First-principles data

Crystal & Space group & Method & Remark & Theoretical VBM–CBM gap [eV] \\
\hline
C5FeO5 & C2/c, No. 15 & GW (G0W0@r2SCAN) & - & 6.35 \\
ScMn2 & Fd-3m, No. 227 & HSE06 hybrid DFT & doubtful: the cell isn't fully relaxed & 0.00 \\